Computed values

When LuNiC2 (Amm2) (r2SCAN structure, axes a < b < c) is calculated with PBEsol (remark: the lattice has imaginary phonons at 295 K in one or more functionals), the mean Fermi velocity is 4.56 ×10⁵ m/s. When the reaction MoH(Cp)* → MoH* + (Cp)* on Mo(110) is calculated with optB88-vdW//rev-vdW-DF2 (remark: this method puts whole depositions too far uphill), the reaction energy (each species adsorbed separately) is 0.17 eV. We ran ωB97M-V//ωB97X-D3(BJ) on gaseous N2F2 (name: difluorodiazene) and found that its F 2p share of the orbital emptied by vertical ionization is 40 %, its N 2p share of the orbital emptied by vertical ionization is 35 %, its N 2s share of the orbital emptied by vertical ionization is 25 % and its root-mean-square radius of the orbital emptied by vertical ionization is 1.4 Å. When a free-standing (001) film of 6 cation layers cut from polar orthorhombic (Pca21) HfO2 (polar axis c, 1×2 cell, with 2 × (OH⁻ added on the positive face and H⁺ added on the negative face) per 52 Å² cell) is calculated with r2SCAN+rVV10 (remark: not checked against measurements), the polar displacement in the film's middle as a share of the bulk's (along the bulk's direction) is 108 %, the polar displacement of the cations relative to the anions in the film's middle (in-plane magnitude) is 0.015 Å and the polar displacement of the cations relative to the anions in the film's middle (toward the positive face) is 0.311 Å. We ran PBEsol + defect scattering theory on off-center B on Ti's site in TiSi2 (Fddd) (with a the shortest axis and c the longest) (remark: not checked against measurements; another form has nearly the same energy) and found that its residual resistivity in the dilute limit (averaged over directions) is 25.4 μΩ cm per at.%. We ran rev-vdW-DF2//r2SCAN+rVV10 on the reaction Mo(CO)6 → Mo(CO)5* + CO at a full inhibitor layer of ethanethiol (bound by EtSH + OH* → C2H5S* + H2O; 4.5 per nm²) on a-Al$_{2}$O$_{3}$ slab with 7.2 surface OH per nm² (simulation cell cross-section 1.11 nm²) (remark: not checked against measurements; from a constrained structure, not a true saddle; one patch of a glass that a learned potential made; the slab has a lower form) and found that its transition-state energy (relative to the separated reactants) is 2.49 eV and its activation barrier (from the adsorbed state) is 2.87 eV. When perovskite SrZrO3 ((001) film at 0% biaxial strain, space group Pnma, pseudocubic axes a ≤ b) is calculated with r2SCAN+rVV10 (remark: this method missed its lab check; r2SCAN+rVV10 missed a lab check of how strain shifts anatase's soft mode), the soft-mode frequency along a is 146 cm-1, the soft-mode frequency along b is 116 cm-1, the soft-mode frequency along c is 146 cm-1, the soft-mode share of the ionic permittivity along a is 0.13, the soft-mode share of the ionic permittivity along b is 0.28 and the soft-mode share of the ionic permittivity along c is 0.16. When an In atom (bonded to 4 O and 1 H; to 5 O without the defect; 1.86 Å from the defect) at an O vacancy holding two H (charge +2; as one H on metal and a hydroxyl; the missing O was bonded to 2 In and 2 Zn; nearest metals In at 2.0 Å, Zn at 2.1 Å, In at 2.7 Å, Zn at 3.3 Å and Zn at 3.4 Å) in a-In-Zn-O (cation ratio In:Zn = 2:1) is calculated with r²SCAN (remark: not checked against measurements; a learned potential made the glass; without the cell's charged background, about 0.2 eV higher per unit of positive charge; with the core hole its sign may differ), the initial-state In 1s binding-energy shift (relative to its element's mean in the defect-free film) is 0.39 eV and the initial-state In 1s binding-energy shift (relative to the same atom without the defect) is 0.21 eV. When one impact of a neutral 15 eV He atom on clean W(100) (normal incidence, impact parameters 0.70 Å to top-layer W and 1.57 Å to W at depth 1.5 Å, slab at 0 K, depth measured from the topmost host atom, positive inward) is calculated with r2SCAN molecular dynamics (remark: one trajectory, not a mean), the gain in potential energy (at 0.5 fs) is 0.03 eV, the gain in potential energy (at 2.9 fs) is 0.10 eV, the gain in potential energy (at 5.3 fs) is 0.26 eV, the gain in potential energy (at 7.8 fs) is 1.29 eV, the gain in potential energy (at 11.1 fs) is 10.07 eV and the gain in potential energy (at 14 fs) is 2.27 eV. When an isolated pair of neutral Ar and Ag atoms (lowest electronic state found, head-on collision, by centre-of-mass energy) is calculated with scalar-relativistic r2SCAN (remark: not checked against measurements), the distance of closest approach (at 1000 eV) is 0.577 Å and the distance of closest approach (at 3000 eV) is 0.3923 Å. We ran optB88-vdW//r2SCAN+rVV10 on an inhibitor layer of trimethoxy(phenyl)silane (bound by SiPh(OMe)3 + H* → SiC8H11O2* + CH4O) on amorphous Si$_{3}$N$_{4}$ with surface densities of 4.3 NH$_{2}$ and 4.3 NH per nm² (simulation cell cross-section 1.16 nm²) (remark: r2SCAN+rVV10 missed its lab check on layers' densities and losses; one patch of a glass that a learned potential made; the slab has a lower form; this layer may not form) and found that its reaction energy per added molecule (from 0 to 0.9 per nm²) is -0.62 eV, its reaction energy per added molecule (from 0.9 to 1.7 per nm²) is -0.57 eV and its reaction energy per added molecule (from 1.7 to 2.6 per nm²) is 0.39 eV. We ran transition-state theory on rev-vdW-DF2//r2SCAN+rVV10 on the reaction B2H6 → B2H5* + H* on buckled-dimer p(2×2) phase of the clean (100) face of germanium (1.28 nm² slab cell, gas phase at 10 Pa) (remark: this method missed its lab check on sticking probabilities; a lower path may exist; other bonds change too; the product can fall back, so it assumes a further step that takes 1 s) and found that its log10 of the net rate per site in s⁻¹, ignoring competing reactions (150 °C) is -1.7, its log10 of the net rate per site in s⁻¹, ignoring competing reactions (250 °C) is -2.7, its log10 of the net rate per site in s⁻¹, ignoring competing reactions (350 °C) is -4.1 and its log10 of the net rate per site in s⁻¹, ignoring competing reactions (450 °C) is -5.0.